First-principles data

| crystal | space group | case | theory | remark | result |
|---|---|---|---|---|---|
| titanium diboride (TiB2) | P6/mmm | Pt interstitial | optB86b-vdW on r2SCAN geometries | not checked against measurements; may not be converged with the cell's size; it pushes an atom of B off its site | solution energy (against bulk Pt) 9.58 eV |
| divanadium nitride (V2N) | P-31m | bound O–vacancy pair, with the vacancy on the V site,, O next to 5 V and 2 N, including the vacancy's formation, O taken from H2O with release of H2, removed V referred to the pure element | PBEsol on rescaled r2SCAN geometries | not checked against measurements | solution energy (without zero-point energy) 2.22 eV; solution energy (with zero-point energy from r2SCAN) 2.02 eV |
| molybdenum phosphide (MoP) | P-6m2 | N interstitial, most stable site, N next to 1 P and 3 Mo, host P displaced off the lattice sites, N taken from N2 gas | RPBE on rescaled r2SCAN geometries | not checked against measurements | solution energy (without zero-point energy) 2.87 eV; solution energy (with zero-point energy from r2SCAN) 2.93 eV |
| Ti2AlN | P6_3/mmc | bound C–vacancy pair, with the vacancy on the Al site,, C next to 3 Ti and 2 Al, including the vacancy's formation, C taken from diamond, removed Al referred to the pure element | r2SCAN+rVV10 on rescaled r2SCAN geometries | not checked against measurements; a site further from the vacancy may bind it more | solution energy (without zero-point energy) 3.84 eV |
| tantalum hemicarbide (Ta2C) | P-3m1 | substitutional Ga on the Ta site, rich limits set by the pure elements or spontaneous vacancies, ignoring other compounds | PBEsol on r2SCAN geometries | not checked against measurements | solution energy (Ta-rich, Ga from bulk Ga) 2.72 eV; solution energy (C-rich, Ga from bulk Ga) 1.72 eV |
| Ru2Al3 | I4/mmm | substitutional La on the Ru site | optB86b-vdW on r2SCAN geometries | not checked against measurements | solution energy (against bulk La and bulk Ru) 4.17 eV |
| molybdenum mononitride (MoN) | Pnma | C interstitial, most stable site, C taken from diamond | r2SCAN+rVV10 on rescaled r2SCAN geometries | not checked against measurements; the defect's cell may have distorted, which slightly raises its energy | solution energy (without zero-point energy) 3.38 eV |
| OSG (SiCOH) with one methyl group per Si atom (modeled as Si22C22O33H66) | - | one Cl2 molecule, at one cell's lowest site, centred 2.24 Å from the nearest atom of the undisturbed glass, closest contact Cl to O 2.68 Å | rev-vdW-DF2 on r2SCAN+rVV10 geometries | not checked against measurements; the glass is a bond-switching model; for the intact gas, which may also react with the glass | solution energy (from the free gas, negative if bound) -0.32 eV |